Simulation summary

Crystal  Space group  System  Functional  Result
PdNi7Ge4Si4  Pm  -  DFT-PBEsol  formation energy -0.47 eV/atom
TiNbO4(100) surface  I-4m2  5.9 Å film  DFT (LDA)  magnetic moment 0.05 μB/atom